DFT results

HSE gives Sb6Se2Te7 (C2/m) a calculated direct gap Eg,dir of 0.441 eV.
GGA-PBE gives Mo2NbCN2 (P3m1) a volume per atom of 11 A^3/atom.
SevenNet-l3i5+D3(BJ) (machine-learned potential) predicts that MgZnHgTe3 (Imm2) (-1% biaxial strain parallel to (001)) has an E(ε) − E(0) of 0.716 meV/atom and a mean biaxial stress (tension positive) of -0.359 GPa.
PET-OMAD-S (machine-learned potential) predicts that Hf2Ti2VN5 (R-3m) (uniaxial [11-20] strain of -4.5%, laterally clamped) has an E(ε) − E(0) of 31.32 meV/atom and a uniaxial stress (+ tensile, − compressive) of -23.55 GPa.
SevenNet-l3i5 (machine-learned potential) gives BiInGa2O6 (P-3m1) a formation enthalpy of -1.6 eV per atom.
PET-OMat-S (machine-learned potential) predicts that BAlAsBi (R3m) has a bulk modulus of 66 GPa.
GGA-PBE gives PbNaAgSnSe4 (C2) (pressurized to 2 GPa) an orientationally averaged effective hole mass (harmonic average) of 0.412 m₀.
WC gives MgIr4O8 (R3m) an electronic DOS in a window of about ±0.4 eV centered on the Fermi energy of 0.579 states/eV per atom.
GGA-PBE predicts that BaPbTi2O6 (Pm) (-0.5% biaxial strain parallel to (001)) has an electron effective mass of 0.75 m₀.
HSE gives CuPt-ordered InGaAs2 (R3m) a calculated bandgap energy of 0.2 eV. In the lab, Ga0.5In0.5As (alloy) shows a band gap of 0.8 eV (polycrystal, 100 K, direct, n = 5e16 to 2.5e18 cm-3, photoconductivity).
PET-MAD-S 1.6+D3(BJ) (machine-learned potential) predicts that Sn4Se3S5 (Cm) has a volume per atom of 24 A^3/atom.
revPBE predicts that Ga5AlSb6 (Cm) has a formation enthalpy of -0.2 eV per atom.